DFT results

tetragonal Cs2MoOCl5 (I4mm, tetragonal) was studied in HSE06, where its a equals 7.396 Å, its lattice parameter c equals 10.46 Å, its crystallographic density Dx equals 3.220 g cm⁻³, its mean distance to the closest neighbouring atom equals 2.541 Å and its shortest interatomic contact equals 1.662 Å. Within r2SCAN, orthorhombic ordered In0.75Al0.25N (Amm2, orthorhombic) is found to have an a of 3.412 Å, a lattice parameter b of 6.858 Å and a lattice parameter c of 9.706 Å. The point defect I_S (next to 2 Pd and 1 S) in monoclinic PtPdS4 (platinum palladium sulfide) (P21/c, monoclinic) (3.12% I-doped) was studied in r²SCAN+rVV10, where its a equals 7.957 Å, its lattice parameter b equals 5.452 Å, its lattice parameter c equals 5.551 Å, its average distance from the dopant site to its 3 nearest neighbors equals 2.678 Å and its per-atom volume change ΔV/V0 equals 2.480 %. tetragonal intermetallic Ti2Co (I4/mcm, tetragonal) was studied in r2SCAN, where its a equals 5.840 Å, its lattice parameter c equals 5.179 Å, its crystallographic density Dx equals 5.816 g cm⁻³, its mean distance to the closest neighbouring atom equals 2.515 Å and its shortest interatomic contact equals 2.515 Å.